Simulation summary

According to PBE, HgZnSSe [R3m] (uniaxial strain ∥ [0001]: -2.4%) has a mean atomic volume of 24.9 Å^3/atom.

At the PBE+U level, CsAg2Fe2F7 [I4/mmm] shows a mean atomic volume of 15.7 Å^3/atom.

According to PBE+U, MnTeO3 [Pnma] has a mean atomic volume of 13.5 Å^3/atom.

At the LDA level, Si2CGe [P-4m2] shows a mean atomic volume of 14.8 Å^3/atom.